Simulation summary

| crystal | space group | method | remark | excess enthalpy over a mechanical mixture of P3m1 InAlN2 and P3m1 InGaN2 [meV per atom] |
|---|---|---|---|---|
| trigonal Al1 Ga2 In3 N6 | P31m | r²SCANh | doubtful: it includes the strain energy of another functional's geometry | -1.333 |
| trigonal Al2 Ga1 In3 N6 | P31m | PBEsol+D3(BJ) | doubtful: it includes the strain energy of another functional's geometry | -2.157 |